When alpha-SrSiO3 is calculated with DD-r2SCANH with spin-orbit coupling, the calculated band gap is 8.60 eV.

When Ba7PbAs16S32 [P1] is calculated with HSEsol, the calculated band gap is 2.61 eV.

We ran r2SCAN+U on Ca4Fe9O17 [P1] and found that its calculated band gap is 0.34 eV.

We ran DFT (r2SCAN) on Y5Ga2O2 [Imma] and found that its calculated band gap is 0.00 eV.

We ran DFT (r2SCAN) on TbPt2Be2 [I4/mmm] (remark: 4f levels left out) and found that its calculated band gap is 0.00 eV.

We ran hybrid DFT (HSE06) on La16RuO16Se3S8 [Cm] and found that its calculated band gap is 2.04 eV.

Experimentally, SrZnSnSe4 (orthorhombic) has a band gap of 2.14 eV. We ran DD-r2SCANH with spin-orbit coupling on SrZnSnSe4 [Ama2] and found that its calculated band gap is 3.00 eV.

When AlAsSe3 [Cmc21] is calculated with hybrid DFT (HSE06), the calculated band gap is 1.43 eV.

We ran r2SCAN+rVV10 on Li2ZnGe3 [P3m1] and found that its calculated band gap is 0.00 eV.

When Ra2Mg17 [R-3m] is calculated with DFT (r2SCAN), the calculated band gap is 0.00 eV.

We ran hybrid DFT (HSE06) on Al2Te4O11 [P1] and found that its calculated band gap is 4.28 eV.

When ZrRh3Ge2 [P63/mmc] is calculated with DFT (r2SCAN), the calculated band gap is 0.00 eV.

We ran hybrid DFT (HSE06) on Gd3AlO [Pm-3m] and found that its calculated band gap is 0.00 eV.

When MgS2O7 [P-1] is calculated with r2SCAN+rVV10, the calculated band gap is 6.64 eV.

We ran r2SCANh on Bi16Sc15AsO48 [R3] and found that its calculated band gap is 3.21 eV.

We ran hybrid DFT (HSE06) on Ba4FePaO8 [Cmmm] and found that its calculated band gap is 3.44 eV.

We ran hybrid DFT (HSE06) on Ag5Hg4P8Cl5 [C2/m] and found that its calculated band gap is 1.95 eV.

When Ti3CuO [Cmcm] is calculated with DFT (PBEsol), the calculated band gap is 0.00 eV.

We ran DFT (r2SCAN) on CuAgBe4 [F-43m] and found that its calculated band gap is 0.00 eV.

When CsYSe2 [R-3m] is calculated with r2SCAN+rVV10, the calculated band gap is 2.14 eV.

When MoMn2P12 [C2/c] is calculated with hybrid DFT (HSE06), the calculated band gap is 0.76 eV.

We ran hybrid DFT (HSE06) on Y10S19 [P42/n] and found that its calculated band gap is 1.22 eV.

We ran DFT (r2SCAN) on ScZr2In [I4/mmm] and found that its calculated band gap is 0.00 eV.

When Gd3SnO [Pm-3m] is calculated with hybrid DFT (HSE06), the calculated band gap is 0.00 eV.

When Sc5Au4Tl [P4/mmm] is calculated with DFT (r2SCAN), the calculated band gap is 0.00 eV.

We ran DFT (r2SCAN) on Sc3Os2Tl [P4/mmm] and found that its calculated band gap is 0.00 eV.

We ran DD-RSH-CAM with spin-orbit coupling on Mg2SeS [P-4m2] and found that its calculated band gap is 4.71 eV.

When Mg4Mo2O9 [P-3c1] (no spin) is calculated with r2SCAN+U, the calculated band gap is 0.96 eV.

We ran DFT (r2SCAN) on Hf3Pd4As4 [Pm] and found that its calculated band gap is 0.00 eV.

We ran r2SCAN+rVV10 on CuCd4Zn3Sn8Sb16 [I-4] and found that its calculated band gap is 0.00 eV.

We ran r2SCAN+rVV10 on Ba2PdSi [R3m] and found that its calculated band gap is 0.00 eV.

When Ca2MnGe2O7 [P-421m] is calculated with hybrid DFT (HSE06), the calculated band gap is 3.38 eV.